Simulation summary

At the RPBE level, V_Mo-V_Si divacancy in MoSi2 (space group I4/mmm, #139) (remark: the same calculation in r2SCAN missed its lab check on diffusion in compounds; a lower path may exist; uses lower magnetic states in which it wasn't relaxed; may not be converged with the cell's size) shows a sum of defect formation energy and basal-plane migration barrier, stoichiometric crystal at 300 °C of 7.28 eV and an E_a of diffusion along [001], formation energy included, stoichiometric material at 300 °C of 8.16 eV.